DFT results

trigonal GeInTe₃ (No. 162) by r2SCAN+D3(BJ) (remark: doubtful) => reciprocal of the direction-averaged inverse hole effective mass 0.295 m₀
Zr5Pb3Te (P63/mcm) by DFT-HSE06 => near-Fermi-level density of states (DOS, window half-width ≈ 0.4 eV) 0.363 states/eV per atom
(112̄0) hexagonal Hg₂Yb surface (No. 191), 9.7-Å-thick slab by HSE03 (remark: doubtful) => near-Fermi-level density of states (DOS, window half-width ≈ 0.2 eV) 0.650 states/eV per atom
(110) tetragonal Co₃Ti₄W surface (No. 123), 4.3-Å-thick slab by r2SCAN+rVV10 => WF 4.19 eV
tetragonal Fe₅Pt₄ (No. 139) by PET-OMat-S (machine-learned potential) => Hill shear modulus 146.0 GPa, polycrystalline Young's modulus (Hill) 386.8 GPa, elastic constant C11 568.5 GPa, elastic constant C12 247.6 GPa, elastic constant C13 295.5 GPa, elastic constant C33 486.7 GPa
monoclinic ordered Mg₀.₃₇₅Zn₀.₆₂₅Se₀.₅Te₀.₅ (No. 6), neutral missing Te atom (site 1 of 4), 32-atom supercell, referenced to the pure elements by DFT-HSE06 => E_form 3.32 eV
(311) L12 AuCu₃ surface (No. 221), 5.6-Å-thick slab by vdW-DF3-opt2 (remark: doubtful: it includes the strain energy of another functional's geometry) => E_surf 1.70 J/m2
tetragonal ordered Mg₀.₂₅Hg₀.₂₅Zn₀.₅S (No. 121), P on the S site, site fraction 1/16 by DFT-HSE06 => substitution energy E_sub 2.77 eV
(100) tetragonal Nb₆PdV surface (No. 139), 11.4-Å-thick slab by DFT-HSE06 => near-Fermi-level density of states (DOS, window half-width ≈ 0.2 eV) 0.748 states/eV per atom
CrPt6Au (P4/mmm), neutral Cr-on-Pt antisite (next to 4 Cr and 8 Pt), 32-atom cell by DFT-r2SCAN => near-Fermi-level density of states (DOS, window half-width ≈ 0.4 eV) 0.968 states/eV per atom, spin polarization near the Fermi level 34.41 %, max. atomic spin moment m_s 2.955 Bohr magnetons
tetragonal ordered Hf₀.₅Ti₀.₂₅Zr₀.₂₅O₂ (No. 82), neutral antisite Zr on the Hf sublattice (8-fold site), 48-atom supercell, referenced to the pure elements by MACE-MPA-0 (machine-learned potential) => E_form 0.60 eV
Hf2MoPd (Fm-3m), (110) surface, 4.6 Å film by DFT-PBEsol => calculated VBM–CBM gap 0.00 eV
In6Al2N5P3 (P1), Ge substituting for Al (next to 1 N), 1 in 4 by DFT-HSE06 => near-Fermi-level density of states (DOS, window half-width ≈ 0.4 eV) 0.076 states/eV per atom
tetragonal CaN₂Si (No. 122), neutral missing Si atom, periodic cell with 64 atoms by DFT-PBEsol => total magnetic moment per cell 2 Bohr magnetons, max. atomic spin moment m_s 0.293 Bohr magnetons
monoclinic As₂La₄SbTe (No. 10), Se on the Te site, site fraction 1/4 by SCAN+rVV10 (remark: doubtful: it includes the strain energy of another functional's geometry) => substitution energy E_sub -0.80 eV
Cu7Al6 (R-3m), Ag substituting for Cu (12-fold site), 1 in 28 by DFT-r2SCAN (remark: doubtful) => near-Fermi-level density of states (DOS, window half-width ≈ 0.4 eV) 0.284 states/eV per atom
Zr2NiAsP (P63/mmc), (11-20) surface, 5.7 Å film by DFT-PBEsol => E_surf 2.02 J/m2
tetragonal BaGe₂In₄ (No. 136), Sn on the Ge site, site fraction 1/8 by DFT-HSE06 => substitution energy E_sub -0.16 eV
tetragonal Ge₂NdRu₂ (No. 139) by DFT-HSE06 (remark: 4f levels left out) => calculated VBM–CBM gap 0.00 eV
tetragonal ordered LaIr₂As₀.₅P₁.₅ (No. 115), neutral Ir self-interstitial, 30-atom supercell, referenced to the pure elements by mBEEF (remark: doubtful: it includes the strain energy of another functional's geometry) => E_form 1.73 eV
Pd₃S₈V₂, P on the S site (3-fold site) in a sheet, 3.12% P substitution by DFT-HSE06 (remark: doubtful: the cells may differ in a second way, such as a distortion that only some of them made, so their differences needn't come from the stated change) => calculated widest gap in the density of states around E_F 1.070 eV, calculated gap between the highest occupied and lowest unoccupied levels 1.070 eV, total magnetic moment per cell 1 Bohr magnetons
orthorhombic AgPt₅Zn₆ (No. 65) by DFT-HSE06 => near-Fermi-level density of states (DOS, window half-width ≈ 0.4 eV) 0.187 states/eV per atom
monoclinic AcCs₄Te₈Y₃ (No. 12) by DFT-HSE06 (remark: doubtful: it includes the strain energy of another functional's geometry) => mixing energy relative to CsAcTe₂ and CsYTe₂ in the P63/mmc structure 12.16 meV per atom
rhombohedral As₄Ga₄InN (No. 160) by r2SCAN+D3(BJ) => formation energy -0.34 eV/atom